Relaxed structures from a DFT study of an O vacancy near the interface of orthorhombic Hf0.5Zr0.5O2(100) on amorphous Al2O3

They can include metastable forms and reference structures, such as a clean host or a free molecule. Learned potentials proposed many of the starting structures, and made any amorphous part.

A periodic cell (Al54Hf25O180Zr25), relaxed in HSE06:
284
Lattice="11.3069 0 0 0.0483 11.343 0 0 0 24.4208" pbc="T T T"
O 6.177 1.593 0.085
O 7.111 3.959 0.059
O 3.639 8.199 0.113
O 7.545 8.679 0.099
O 1.402 3.404 0.166
O 4.708 4.505 0.242
O 8.631 6.106 0.169
O 10.072 10.08 0.381
O 8.964 2.185 0.48
O 11.139 6.46 0.516
O 1.751 10.991 0.543
Zr 6.44 11.125 0.942
Zr 1.921 1.651 1.127
Zr 8.874 4.251 1.144
Zr 4.155 6.402 1.057
Zr 11.094 8.321 1.21
Hf 1.087 5.072 1.417
Hf 3.2 9.751 1.416
Hf 9.88 0.628 1.541
Hf 5.545 3.05 1.465
Hf 7.562 7.223 1.499
O 3.79 1.835 1.809
O 8.163 10.968 1.945
O 10.654 4.052 2.072
O 1.527 8.597 2.064
O 5.929 6.223 2.255
O 5.042 10.278 2.272
O 9.45 7.933 2.416
O 0.417 1.16 2.484
O 2.808 5.658 2.522
O 7.31 3.427 2.564
O 6.068 1.226 2.711
O 3.856 8.03 2.737
O 1.634 3.413 2.785
O 8.37 5.679 2.793
O 10.556 10.305 2.868
O 0.389 6.406 3.102
O 7.088 8.598 3.073
O 2.645 10.958 3.103
O 9.399 1.788 3.201
O 4.889 3.97 3.209
Zr 4.341 0.643 3.695
Zr 8.806 9.66 3.708
Zr 11.154 2.896 3.773
Zr 2.116 7.436 3.784
Zr 6.605 5.129 3.857
Hf 7.567 1.848 4.079
Hf 3.081 4.093 4.113
Hf 9.895 6.367 4.075
Hf 5.339 8.608 4.081
Hf 0.808 10.903 4.095
O 3.207 2.029 4.622
O 7.755 11.128 4.625
O 10.024 4.343 4.667
O 5.47 6.619 4.72
O 0.968 8.87 4.652
O 4.724 10.375 5.041
O 0.163 1.286 5.118
O 2.424 5.832 5.122
O 9.229 8.105 5.08
O 6.946 3.539 5.183
O 5.82 1.293 5.378
O 1.331 3.549 5.409
O 8.109 5.831 5.38
O 3.571 8.117 5.39
O 10.395 10.37 5.443
O 8.86 2.039 5.823
O 4.359 4.304 5.84
O 11.142 6.581 5.809
O 6.649 8.859 5.789
O 2.121 11.101 5.817
Zr 1.961 1.789 6.403
Zr 8.755 4.085 6.414
Zr 4.233 6.36 6.419
Zr 11.015 8.632 6.404
Zr 6.519 10.894 6.375
Hf 9.985 0.617 6.724
Hf 5.501 2.871 6.745
Hf 0.969 5.145 6.725
Hf 7.771 7.42 6.715
Hf 3.258 9.693 6.734
O 3.785 1.73 7.306
O 10.587 3.995 7.307
O 6.085 6.273 7.263
O 1.539 8.603 7.304
O 8.316 10.835 7.312
O 0.464 1.115 7.722
O 2.734 5.671 7.707
O 7.268 3.415 7.755
O 9.531 7.956 7.758
O 5.046 10.213 7.761
O 6.145 1.155 8.044
O 8.456 5.674 7.99
O 3.901 7.958 8.01
O 10.648 10.207 8.037
O 1.617 3.394 8.058
O 0.391 6.303 8.449
O 7.175 8.53 8.446
O 9.415 1.775 8.48
O 4.911 3.99 8.488
O 2.698 10.815 8.492
Zr 4.396 0.575 9.044
Zr 6.638 5.155 9.015
Zr 2.131 7.38 9.015
Zr 11.119 2.862 9.05
Zr 8.853 9.711 9.083
Hf 0.836 10.809 9.297
Hf 7.617 1.844 9.421
Hf 3.113 3.996 9.373
Hf 9.896 6.387 9.358
Hf 5.397 8.566 9.407
O 5.395 6.534 9.835
O 3.216 1.963 9.949
O 0.951 8.808 9.926
O 10.092 4.366 10.003
O 7.73 11.168 9.981
O 2.469 5.729 10.237
O 0.217 1.19 10.29
O 7.047 3.587 10.338
O 9.311 8.115 10.413
O 8.081 5.881 10.549
O 4.759 10.327 10.496
O 10.321 10.431 10.634
O 5.752 1.344 10.726
O 1.323 3.476 10.725
O 3.539 8.056 10.669
O 6.795 8.893 11.005
O 8.905 2.021 11.164
O 4.375 4.23 11.235
O 11.134 6.611 11.178
O 2.127 10.922 11.193
Zr 1.879 1.552 11.531
Zr 4.107 6.273 11.643
Zr 8.628 4.155 11.657
Zr 11.067 8.753 11.652
Zr 6.519 10.854 11.705
Hf 0.799 5.047 11.895
Hf 7.879 7.412 11.966
Hf 3.394 9.532 12.122
Hf 10.01 0.608 12.182
Hf 5.321 2.719 12.238
O 5.906 6.839 12.345
O 10.45 4.122 12.661
O 2.353 5.931 12.728
O 8.442 10.682 12.715
O 3.406 1.976 12.775
O 1.509 8.535 12.792
O 0.388 1.643 12.924
O 7.101 3.371 12.966
O 8.312 5.7 13.103
O 9.676 8.082 13.122
O 11.126 10.352 13.109
O 6.095 0.901 13.218
O 5.206 9.786 13.176
O 3.818 7.699 13.435
O 7.388 8.255 13.83
O 9.432 1.968 13.908
O 1.359 3.884 13.904
Al 5.629 7.799 13.896
O 2.873 10.434 13.909
Al 10.969 2.979 13.95
Al 2.11 7.159 14.052
Al 8.669 9.505 14.085
Al 2.874 2.904 14.198
O 4.402 3.793 14.151
Al 1.201 9.911 14.201
Al 7.924 2.723 14.366
O 0.308 6.374 14.472
Al 10.174 7.355 14.736
Al 6.392 0.325 14.85
Al 7.684 5.731 14.755
O 5.93 6.074 14.798
Al 4.207 9.943 15.027
Al 4.469 5.173 15.209
O 1.59 8.424 15.291
O 7.767 10.542 15.268
O 8.107 4.131 15.424
Al 0.962 4.966 15.409
O 2.753 5.816 15.354
O 10.036 9.052 15.389
O 7.003 1.806 15.495
O 5.27 8.522 15.497
O 2.291 2.116 15.555
O 10.809 3.861 15.596
O 0.769 10.972 15.638
O 8.915 6.606 15.732
O 5.054 11.323 15.814
Al 1.623 0.91 16.52
O 3.238 9.931 16.546
Al 11.003 9.964 16.586
Al 9.378 3.963 16.677
O 4.435 4.897 16.962
Al 6.111 8.145 17.011
Al 2.203 8.639 16.956
Al 8.19 10.299 16.967
Al 7.324 1.989 17.192
O 1.162 5.243 17.228
O 9.072 2.31 17.312
O 7.848 8.622 17.331
O 6.644 6.455 17.436
O 9.793 10.885 17.436
Al 2.915 5.667 17.493
Al 4.326 11.01 17.509
Al 8.556 6.877 17.669
O 7.268 0.293 17.751
O 2.774 0.65 17.848
O 0.432 1.359 17.771
O 3.089 7.387 17.78
O 0.709 9.171 17.808
O 6.437 3.225 17.891
Al 5.93 4.859 17.918
O 5.349 9.429 17.938
O 8.999 5.078 17.989
Al 10.075 1.158 18.273
O 10.323 7.161 18.265
Al 0.209 5.866 18.6
O 5.03 0.292 19.043
Al 1.621 1.086 19.174
O 3.1 5.351 19.313
Al 0.042 8.351 19.309
Al 6.865 0.122 19.466
O 1.212 7.014 19.49
Al 5.001 9.237 19.626
O 1.67 2.852 19.742
O 5.841 4.939 19.684
O 7.98 6.801 19.727
O 10.193 2.143 19.796
O 10.852 4.751 19.786
Al 3.056 7.256 19.77
O 4.996 7.492 19.873
O 3.224 9.208 19.863
O 8.8 0.204 19.956
Al 9.039 5.143 19.959
O 0.505 11.185 19.981
O 9.828 8.906 20.146
O 8.103 3.716 20.318
Al 3.049 3.881 20.25
Al 6.303 6.459 20.348
O 6.814 1.634 20.374
O 4.439 2.824 20.352
Al 0.087 3.218 20.422
O 6.422 10.034 20.375
O 2.724 0.551 20.504
Al 4.397 1.067 20.495
Al 6.26 3.377 20.485
Al 8.595 1.998 20.634
Al 10.239 10.595 20.661
Al 2.059 10.253 20.777
O 0.824 8.95 20.983
Al 8.908 7.695 21.146
O 9.321 5.995 21.573
O 3.037 7.176 21.815
O 2.516 4.287 21.948
O 4.976 0.294 22.008
O 7.75 8.703 22.04
O 0.219 2.766 22.129
O 6.412 6.258 22.087
Al 6.296 10.318 22.125
O 6.227 3.526 22.297
O 8.73 2.07 22.403
Al 0.279 8.109 22.412
O 2.792 10.113 22.444
O 10.266 10.572 22.412
O 0.474 6.351 22.451
O 5.302 8.892 22.562
Al 2.134 5.898 22.652
Al 3.594 8.568 22.8
Al 1.803 2.957 22.921
O 9.876 7.984 22.907
Al 6.599 7.783 23.114
Al 3.714 0.082 23.308
Al 10.063 6.003 23.294
O 2.728 1.573 23.425
Al 7.286 2.497 23.397
Al 10.18 2.476 23.413
Al 6.058 4.987 23.415
Al 8.841 9.579 23.401
O 7.424 10.872 23.391
O 10.035 4.227 23.781
O 0.808 8.947 23.833
Al 0.224 10.684 23.812
O 11.125 1.104 24.225
O 5.936 6.689 24.346
O 2.435 5.848 24.382

A periodic cell (Al108Hf50O361Zr50, charge +2), relaxed in HSE06:
569
Lattice="11.3553 11.343 0 -11.2586 11.343 0 0 0 24.4208" pbc="T T T"
O -4.091 15.313 -0.002
O 7.179 15.278 0.033
O -7.66 8.196 0.104
O 3.615 8.196 0.09
O -3.902 8.733 0.14
O -6.79 10.79 0.068
O -4.983 12.945 0.088
O 6.258 12.889 0.104
O 1.385 3.454 0.161
O -2.687 6.125 0.181
O 7.562 8.814 0.162
O 2.877 11.198 0.25
O 1.401 14.79 0.169
O -2.627 17.532 0.171
O -1.425 10.199 0.317
O 4.766 15.83 0.256
O -6.482 15.894 0.268
O 10.115 10.143 0.383
O -9.416 11.045 0.478
O 9.101 13.547 0.525
O -2.1 13.589 0.524
O -0.109 17.869 0.533
O -0.133 6.479 0.584
Zr -4.862 11.087 0.941
Zr 6.675 11.073 0.966
Zr 2.096 13.056 1.042
Zr -2.413 4.262 1.149
Zr 4.19 6.398 1.07
Zr -0.335 8.387 1.091
Zr -9.307 13.055 1.12
Zr -2.358 15.656 1.129
Zr 4.209 17.737 1.052
Zr -0.128 19.729 1.243
Hf 1.111 5.101 1.447
Hf 1.133 16.469 1.428
Hf -3.765 7.225 1.507
Hf 3.149 9.631 1.485
Hf -8.018 9.751 1.461
Hf -5.677 14.37 1.464
Hf 5.652 14.385 1.471
Hf -3.662 18.646 1.544
Hf -1.351 12 1.556
Hf 10.037 12.019 1.568
O -7.44 13.208 1.776
O 3.881 13.278 1.823
O 5.047 10.328 1.859
O 1.436 8.604 2.015
O -3.142 11.038 2.005
O 8.286 11.03 2.028
O -0.632 4.064 2.08
O -0.598 15.473 2.1
O 1.627 19.979 2.069
O -5.364 6.207 2.244
O 0.565 12.471 2.345
O 5.935 6.404 2.358
O -1.841 7.96 2.379
O -6.18 10.236 2.449
O -1.783 19.314 2.439
O 0.495 1.174 2.497
O 2.851 5.69 2.531
O -3.907 14.782 2.536
O 2.874 17.011 2.514
O 7.408 14.764 2.562
O -7.414 8.023 2.731
O 6.167 12.536 2.725
O -5.192 12.601 2.72
O 1.674 3.435 2.783
O -2.92 5.697 2.8
O 3.839 8.077 2.787
O -0.721 10.304 2.818
O 1.706 14.773 2.763
O -2.88 17.058 2.787
O -0.614 21.642 2.861
O 2.658 10.943 3.044
O -4.17 8.572 3.107
O 7.12 8.728 3.075
O -8.609 10.953 3.118
O 0.468 17.79 3.107
O 0.432 6.331 3.183
O -1.793 13.13 3.221
O 9.513 13.146 3.232
O 4.985 15.319 3.215
O -6.331 15.358 3.183
Zr -2.477 9.671 3.708
Zr -6.876 11.979 3.746
Zr 4.422 11.982 3.662
Zr -0.112 2.918 3.795
Zr 2.099 7.409 3.821
Zr 8.904 9.686 3.766
Zr -0.059 14.259 3.756
Zr 2.204 18.791 3.795
Zr -4.685 5.137 3.871
Zr -4.608 16.452 3.851
Hf 3.121 4.097 4.126
Hf -1.393 6.35 4.092
Hf 5.418 8.459 4.125
Hf -5.942 8.649 4.096
Hf -10.435 10.906 4.118
Hf 0.835 10.891 4.074
Hf -3.653 13.17 4.076
Hf 7.662 13.189 4.091
Hf 3.169 15.433 4.096
Hf -1.325 17.703 4.088
O -3.529 11.127 4.646
O -8.025 13.382 4.621
O 3.301 13.359 4.591
O -1.259 4.346 4.687
O -5.81 6.628 4.714
O 1.005 8.878 4.657
O 7.823 11.142 4.657
O -1.188 15.683 4.671
O 1.051 20.217 4.667
O 5.506 6.54 4.801
O 4.823 10.325 4.873
O 0.194 1.288 5.125
O 2.454 5.829 5.142
O -2.047 8.107 5.071
O -6.573 10.391 5.113
O 0.262 12.622 5.059
O 2.503 17.173 5.111
O -2 19.434 5.094
O -4.285 14.869 5.166
O 7.02 14.877 5.181
O 1.355 3.554 5.412
O -3.173 5.831 5.39
O -7.709 8.125 5.386
O 3.618 8.084 5.429
O -0.887 10.375 5.416
O -5.405 12.635 5.383
O 5.883 12.622 5.371
O 1.419 14.884 5.394
O -3.119 17.158 5.384
O -0.846 21.706 5.432
O -0.142 6.59 5.827
O 6.68 8.82 5.801
O -4.638 8.868 5.801
O -9.159 11.105 5.834
O 2.182 11.092 5.772
O -2.372 13.377 5.817
O 8.934 13.388 5.835
O 4.432 15.644 5.83
O -0.086 17.921 5.811
O -6.893 15.621 5.856
Zr -2.54 4.083 6.431
Zr -0.293 8.632 6.412
Zr -4.771 10.897 6.407
Zr 6.536 10.876 6.351
Zr -9.284 13.137 6.421
Zr 2.036 13.121 6.383
Zr -2.48 15.416 6.423
Zr 4.302 17.701 6.412
Zr -0.216 19.968 6.418
Zr 4.244 6.332 6.479
Hf 0.974 5.138 6.742
Hf -3.528 7.418 6.721
Hf 3.245 9.661 6.737
Hf -1.26 11.952 6.72
Hf 10.043 11.955 6.729
Hf 5.566 14.203 6.739
Hf 1.046 16.478 6.724
Hf -3.455 18.738 6.746
Hf -8.02 9.692 6.755
Hf -5.741 14.204 6.757
O -0.705 3.992 7.316
O -5.206 6.269 7.26
O 6.106 6.272 7.302
O 1.543 8.594 7.311
O -2.965 10.834 7.32
O 8.326 10.825 7.311
O -7.451 13.06 7.31
O 3.846 13.073 7.294
O -0.649 15.333 7.299
O 1.608 19.942 7.309
O 0.476 1.108 7.726
O 2.738 5.65 7.734
O 5.035 10.21 7.701
O 0.529 12.451 7.685
O 2.804 17.012 7.702
O -1.766 7.954 7.758
O -6.235 10.205 7.796
O 7.327 14.748 7.754
O -3.974 14.754 7.755
O -1.704 19.289 7.772
O -2.841 5.67 7.995
O 3.9 7.943 8.041
O -7.388 7.954 8.007
O -0.645 10.202 8.03
O -5.094 12.492 8.049
O 6.204 12.483 8.036
O -2.781 17.005 8
O -0.597 21.544 8.031
O 1.628 3.38 8.064
O 1.683 14.732 8.051
O 0.456 17.634 8.447
O 0.398 6.296 8.461
O -4.118 8.524 8.454
O 7.187 8.527 8.453
O -8.592 10.81 8.502
O 2.701 10.809 8.478
O -1.826 13.116 8.473
O 9.475 13.107 8.481
O -6.337 15.33 8.492
O 4.971 15.324 8.481
Zr -4.664 5.149 9.016
Zr 2.129 7.371 9.043
Zr 4.452 11.908 9.029
Zr -0.121 14.205 9.043
Zr -4.605 16.487 9.033
Zr 2.193 18.717 9.016
Zr -0.181 2.853 9.06
Zr -2.443 9.707 9.092
Zr 8.865 9.71 9.086
Zr -6.849 11.916 9.06
Hf -10.458 10.803 9.301
Hf 0.849 10.803 9.295
Hf 3.122 3.989 9.386
Hf -1.406 6.381 9.365
Hf 5.411 8.545 9.416
Hf -5.9 8.564 9.414
Hf -3.619 13.179 9.427
Hf 7.67 13.18 9.416
Hf 3.177 15.331 9.371
Hf -1.341 17.725 9.368
O -5.907 6.528 9.833
O 5.405 6.524 9.854
O 0.956 8.808 9.931
O 3.278 13.296 9.945
O 1.003 20.143 9.924
O -1.208 4.363 10.004
O -3.566 11.164 9.986
O 7.739 11.162 9.983
O -8.037 13.299 9.954
O -1.151 15.701 10.004
O 2.526 17.065 10.236
O 0.223 1.183 10.294
O 2.468 5.72 10.257
O 0.285 12.531 10.265
O -4.201 14.918 10.346
O 7.107 14.926 10.327
O -1.988 8.112 10.415
O -1.942 19.453 10.419
O -3.221 5.879 10.55
O -6.545 10.324 10.512
O 4.766 10.315 10.474
O -0.979 10.434 10.639
O 10.325 10.428 10.631
O -3.166 17.217 10.557
O 1.328 3.468 10.729
O 3.542 8.044 10.686
O -7.762 8.051 10.665
O -5.498 12.681 10.725
O 5.805 12.68 10.72
O 1.382 14.814 10.722
O -4.503 8.897 11.009
O 6.798 8.888 11.012
O -0.161 6.614 11.179
O -9.18 10.916 11.193
O 2.131 10.916 11.188
O -2.341 13.358 11.167
O 8.96 13.363 11.158
O -6.875 15.571 11.229
O 4.428 15.568 11.231
O -0.116 17.949 11.18
Zr -9.377 12.889 11.54
Zr 1.928 12.892 11.526
Zr 4.157 17.611 11.641
Zr -2.678 4.147 11.653
Zr 4.114 6.266 11.661
Zr -0.238 8.753 11.657
Zr -4.785 10.854 11.71
Zr 6.52 10.851 11.698
Zr -2.619 15.495 11.665
Zr -0.189 20.095 11.651
Hf 0.808 5.048 11.893
Hf 0.855 16.384 11.892
Hf -3.427 7.408 11.963
Hf -3.373 18.754 11.973
Hf -7.911 9.528 12.119
Hf 3.391 9.529 12.123
Hf -1.255 11.943 12.195
Hf 10.057 11.948 12.177
Hf -5.925 14.064 12.232
Hf 5.358 14.05 12.235
O -5.403 6.849 12.337
O 5.91 6.843 12.355
O -0.853 4.127 12.653
O 2.358 5.922 12.745
O -2.867 10.675 12.723
O 8.44 10.687 12.718
O -0.801 15.465 12.665
O 2.404 17.264 12.734
O 1.509 8.534 12.796
O -7.842 13.326 12.769
O 3.446 13.307 12.781
O 1.558 19.878 12.787
O 0.382 1.641 12.928
O 0.428 12.985 12.919
O -4.15 14.721 12.968
O 7.136 14.713 12.953
O -2.995 5.697 13.096
O -1.634 8.079 13.119
O -0.185 10.349 13.12
O -2.938 17.046 13.111
O -1.581 19.435 13.128
O -0.134 21.696 13.107
O -6.097 9.783 13.186
O 5.202 9.786 13.171
O 6.139 12.241 13.216
O -5.157 12.25 13.22
O -7.495 7.703 13.43
O 3.815 7.698 13.447
O -3.917 8.235 13.847
O 7.389 8.261 13.839
O -1.89 1.977 13.902
Al -0.35 2.981 13.939
O 1.358 3.874 13.913
Al -5.687 7.806 13.891
Al 5.626 7.82 13.895
O -8.434 10.441 13.9
O 2.866 10.436 13.911
O -1.836 13.317 13.923
O 1.405 15.214 13.928
Al -0.294 14.32 13.956
Al 2.152 18.507 14.046
Al 2.107 7.164 14.054
Al -2.649 9.5 14.093
Al 8.663 9.517 14.09
O -6.846 15.161 14.127
Al 2.891 2.919 14.188
Al 1.196 9.914 14.209
Al 2.915 14.223 14.214
O 4.438 15.122 14.153
Al 1.25 21.262 14.191
Al -3.341 14.082 14.378
Al 7.949 14.063 14.355
O 0.31 6.377 14.471
O 0.352 17.724 14.468
Al -3.65 5.741 14.73
Al -1.138 7.348 14.723
Al -1.082 18.715 14.739
O -5.4 6.077 14.777
O 5.932 6.099 14.804
Al 6.423 11.67 14.847
Al -3.577 17.096 14.754
Al -4.869 11.686 14.854
Al -7.096 9.95 15.012
Al 4.188 9.953 15.035
Al 4.481 5.183 15.199
Al 4.503 16.512 15.192
O 1.586 8.427 15.297
O -3.55 10.551 15.268
O 7.76 10.559 15.277
O 1.623 19.778 15.284
O -3.246 4.139 15.406
Al 0.951 4.961 15.4
O 2.753 5.808 15.373
O -1.289 9.038 15.392
O -3.179 15.494 15.441
Al 0.993 16.316 15.405
O 2.794 17.169 15.36
O -1.234 20.416 15.398
O -6.048 8.524 15.496
O 5.26 8.544 15.496
O -4.287 13.179 15.506
O 7.027 13.153 15.496
O -0.519 3.876 15.577
O -10.533 10.989 15.631
O 2.345 13.426 15.573
O -8.895 13.459 15.556
O -0.469 15.216 15.601
O -2.391 6.581 15.725
O 0.754 10.966 15.656
O -2.342 17.965 15.736
O -6.255 11.327 15.813
O 5.037 11.336 15.82
O -8.072 9.943 16.533
Al 1.651 12.244 16.549
Al -9.589 12.253 16.493
Al -1.959 3.998 16.631
Al -0.334 9.962 16.585
O 3.212 9.953 16.556
Al -0.257 21.332 16.579
Al -1.898 15.334 16.68
O 4.472 16.228 16.945
Al 2.24 19.999 16.942
O 4.453 4.898 16.95
Al -5.21 8.142 17.002
Al 6.114 8.171 16.999
Al 2.183 8.651 16.962
Al -3.148 10.306 16.968
Al 8.193 10.326 16.973
O -2.246 2.337 17.247
O 1.148 5.227 17.222
Al 7.36 13.336 17.187
Al -3.967 13.359 17.202
O 1.194 16.604 17.22
O -3.467 8.613 17.323
O 7.848 8.65 17.334
O -2.218 13.682 17.316
Al 2.91 5.662 17.437
O -4.68 6.443 17.398
O -1.54 10.894 17.43
O 9.8 10.931 17.444
O -4.62 17.829 17.436
Al -6.976 11.002 17.499
Al 4.305 11.03 17.506
Al 2.955 17.027 17.456
Al -2.776 6.849 17.612
O 0.471 1.422 17.72
O -4.029 11.653 17.739
Al -2.71 18.247 17.652
O 3.068 7.381 17.76
O 0.667 9.151 17.812
O 7.328 11.653 17.789
O 0.455 12.703 17.798
O 3.131 18.748 17.761
O 0.749 20.537 17.8
O -5.942 9.441 17.939
O 5.345 9.452 17.924
O -8.475 11.989 17.856
O 2.795 11.994 17.899
O 6.476 14.549 17.929
Al -5.326 16.232 17.922
Al 5.966 16.188 17.892
O -2.359 5.058 17.981
O -4.836 14.575 17.983
O -2.295 16.448 17.994
Al -1.19 1.238 18.153
O -1.017 7.102 18.29
Al -1.227 12.525 18.266
O -0.953 18.531 18.259
Al 0.213 5.829 18.607
Al 0.25 17.243 18.584
O -6.237 11.619 19.056
O 5.048 11.623 19.06
Al -9.647 12.445 19.149
Al 1.647 12.455 19.21
O 3.083 5.356 19.275
Al 0.001 8.304 19.293
O 3.131 16.72 19.28
Al 0.071 19.72 19.3
O 1.19 6.998 19.499
Al -4.405 11.491 19.465
Al 6.904 11.451 19.499
O 1.249 18.389 19.475
Al -6.303 9.266 19.626
Al 4.937 9.273 19.591
O 1.633 2.857 19.736
O -3.415 6.756 19.682
Al 3.038 7.24 19.718
O -5.435 16.344 19.686
O 5.84 16.27 19.657
O -3.305 18.188 19.742
Al 3.087 18.628 19.732
O -1.175 2.088 19.752
O -0.491 4.714 19.778
O -8.087 9.246 19.829
O 3.143 9.204 19.755
O -1.08 13.51 19.799
O 1.696 14.208 19.765
O -0.431 16.139 19.77
Al -2.284 5.135 19.941
O -6.334 7.515 19.851
O 4.958 7.541 19.898
O -10.82 11.207 19.942
O -2.479 11.604 19.856
O -1.555 8.919 20.034
O 0.485 11.19 20.003
Al -2.242 16.535 19.96
O 8.728 11.501 20.118
O -1.444 20.279 20.144
Al 3.006 3.905 20.23
Al 3.073 15.264 20.232
O -3.221 3.714 20.349
Al -5.087 6.434 20.338
O -6.849 14.204 20.299
O 4.444 14.183 20.345
O -3.17 15.096 20.325
Al 0.034 3.172 20.397
Al 6.278 6.514 20.364
O 6.325 10.044 20.416
O -4.868 10.056 20.416
Al -6.899 12.458 20.446
O -4.46 12.995 20.404
O 6.783 12.972 20.416
Al 0.103 14.612 20.397
Al -5.022 14.755 20.421
Al -1.151 10.592 20.532
O -8.563 11.922 20.507
Al 4.46 12.435 20.506
Al 6.271 14.726 20.469
O 2.762 11.885 20.587
Al -2.676 13.387 20.636
Al 1.995 10.202 20.698
Al -9.272 10.267 20.73
Al 10.22 10.629 20.655
Al 8.596 13.31 20.66
Al -2.509 7.696 20.921
O 0.712 8.95 20.989
O 0.86 20.321 20.962
Al -2.372 19.08 21.141
O -1.918 6.147 21.538
O -1.951 17.388 21.579
O 3.058 7.176 21.796
O 3.073 18.58 21.79
O 2.46 4.329 21.921
O 2.51 15.748 21.895
O -6.359 11.72 21.984
O 0.171 2.769 22.11
O -4.962 6.231 22.066
O -3.484 8.548 22.08
O 7.744 8.748 22.063
Al -5.144 10.413 22.134
Al 6.292 10.37 22.145
O 4.948 11.664 22.107
O 0.197 14.206 22.113
O -4.879 17.685 22.112
O 2.803 10.015 22.309
O -1.335 10.539 22.26
O -5.089 14.935 22.252
O 6.219 14.862 22.285
O -8.545 10.128 22.409
O 10.319 10.606 22.41
O -2.545 13.446 22.422
O 8.755 13.431 22.428
Al 0.314 19.522 22.412
O 0.496 6.465 22.529
Al 0.277 8.206 22.509
O -6.019 8.904 22.51
O 0.505 17.768 22.456
Al 2.167 17.334 22.64
Al 2.14 5.932 22.662
O 5.323 9.004 22.746
Al 3.636 8.536 22.774
Al -7.726 8.592 22.801
Al 1.739 3.021 22.907
Al 1.754 14.491 22.887
O -1.389 19.389 22.913
Al 3.365 11.564 22.959
Al -4.759 7.761 23.087
Al 6.63 7.847 23.172
Al -7.703 11.513 23.162
Al -1.245 6.077 23.339
O -1.323 8.049 23.334
O 2.722 13.14 23.251
Al -4.051 13.887 23.3
Al -1.197 17.423 23.299
Al -1.141 2.506 23.431
Al -2.618 9.526 23.406
Al 8.894 9.638 23.383
O -3.962 10.85 23.35
O 7.471 10.935 23.358
O -8.542 13.016 23.389
Al 7.268 13.826 23.358
Al -1.078 13.895 23.422
Al 6.085 16.311 23.418
Al -5.166 16.384 23.413
Al -0.204 10.749 23.558
O -1.274 4.276 23.761
O 0.812 9.325 23.806
O -1.211 15.651 23.779
O 0.877 20.329 23.84
Al 0.329 22.07 23.811
O -0.022 12.383 24.128
O -0.114 1.142 24.226
O -5.371 6.665 24.331
O 2.475 5.854 24.386
O 5.995 6.736 24.4
O 2.487 17.2 24.362
